Simulation summary

Calculations on Ca2CrTaO6 (P21/c) with HSE06 yield a high-frequency relative permittivity of 4.39, a refraction index of 2.09, an optical birefringence of 0.012, a reflectance R (hν < Eg) of 0.125 and a clamped-ion polarisability of 14.5 Å³ per formula unit.